ordered Ge0.5Si0.5O2 (space group I-4, tetragonal); PBEsol; atomic volume: 15.4 A^3/atom
Fe2AlB2 MAB phase (100), slab thickness = 7.2 Å; PET-OMat-S (machine-learned potential); surface energy σ: 2.82 J m-2
ordered W0.75Mo0.25O3 (space group P4, tetragonal), Nb-on-W substitution (NbW) (site 1 of 3), 1 out of 6; PBEsol; cell parameter a: 5.324 Å; cell parameter along the c axis: 7.942 Å; mean dopant–neighbour distance over the 5 closest atoms: 1.920 Å; change in cell volume per atom: 4.152 %
TaWS4 (space group P-6m2), Cl substituting for S (next to 3 W), 1 in 16; SevenNet-0 (machine-learned potential) (remark: doubtful: it includes the strain energy of another functional's geometry); substitutional energy: 0.46 eV
ordered Sn0.5Ge0.5O2 (010) (space group Cmmm, orthorhombic), slab thickness = 9.8 Å; PBE; VBM depth below vacuum: 7.35 eV
Al3P2As (010) (space group Imm2, orthorhombic), slab thickness = 11.8 Å; PBE0@PBE; theoretical direct band gap: 2.968 eV
ordered SnS0.5Se1.5 (space group Pm, monoclinic), neutral Sn antisite on the Se site (SnSe) (site 2 of 3), 24-atom cell, chemical potentials of the pure elements; PBE+D3 (remark: doubtful: it includes the strain energy of another functional's geometry); defect formation enthalpy ΔHf: 0.97 eV
SnPtS4 (space group P2/m, monoclinic), free-standing 2D crystal, layer count 3; HSE06@PBE; electron affinity (EA): 4.68 eV